Computed values

Compound, Space group, System, Method, Remark, Result, experiment
CaSnSe₂, "R-3m, no. 166", on the lattice of SrSnSe2, HSE06 hybrid DFT, -, calculated minimum direct band gap 1.555 eV, -
In4PAsSb2, Pmm2, -, optPBE-vdW, -, V/N 32.5 Å3/atom, -
Lu₃C, "Immm, no. 71", on the lattice of Y3C, DFT (PBEsol), without LO-TO splitting, highest optical phonon frequency at Γ 385 cm^-1, -
Zr2AgZn, Pmm2, -, r2SCAN meta-GGA, -, V/N 19.1 Å3/atom, -
TaNb₂S₂Se₄, "P3m1, no. 156", -, DFT (PBEsol), doubtful: it includes the strain energy of another functional's geometry, E_f -0.90 eV per atom, -
GaAlTe₃, "R3c, no. 161", -, rSCAN, doubtful: it includes the strain energy of another functional's geometry, E_f -0.30 eV per atom, -
Na₂HOCl, "P4mm, no. 99", -, MS1, doubtful, directional harmonic mean hole mass ⟨1/mh*⟩⁻¹ 2.090 m0, -
CaRe₂O₈, "P-3m1, no. 164", -, r²SCAN+D3(BJ), doubtful; without LO-TO splitting, highest optical phonon frequency at Γ 1036 cm^-1, -
CsCl-type LiPd, "Pm-3m, no. 221", +2% biaxial strain in the (111) plane, HSE06 hybrid DFT, -, calculated bandgap 0.00 eV, -
Si₂Sb₂TeSe₅, "P1, no. 1", at 2 GPa, HSE06+D3(BJ), -, calculated bandgap 0.71 eV, -
SrLi₂O₂, "I4₁/amd, no. 141", -, DFT (PBEsol), -, V/N 13.4 Å3/atom, -
HfMoTiN₃, "P-3m1, no. 164", -, r2SCAN meta-GGA, -, ρ_calc 9.684 g/cm^3; average nearest-neighbor distance ⟨dNN⟩ 2.163 Å; a 3.100 Å; c 15.02 Å; average distance from the Mo site to its 6 nearest neighbors 2.207 Å, -
Pt2CuAl, I4/mmm, -, RPA@r²SCAN, -, relative energy E_rel (reference: P4/mmm structure) -14.26 meV/atom, -
Ga₂AlBAs₄, "P3m1, no. 156", -, PET-OMat-S (machine-learned potential), -, elastic stiffness c44 38.01 GPa; ν_VRH 0.247; Vickers hardness HV from an empirical formula 6.505 GPa; isotropic aggregate VP 5.249 km s⁻¹; aggregate shear-wave velocity VS 3.041 km s⁻¹; Debye temperature from elastic constants 362.8 K, -
Cs₂NaInCl₄, "P2/m, no. 10", -, DFT (PBEsol), -, directional harmonic mean hole mass ⟨1/mh*⟩⁻¹ 1.140 m0; Hill shear modulus 7.28 GPa; E_VRH 19.26 GPa; ν_VRH 0.323; isotropic aggregate VP 2.862 km s⁻¹, -
β-cristobalite SiO2, I-42d, "+4.5% biaxial strain in the (100) plane, other dimensions held", HSE06 hybrid DFT, -, calculated bandgap 6.99 eV, "unstrained SiO2 (quartz, P3121): band gap = 9.0 eV (approximate)"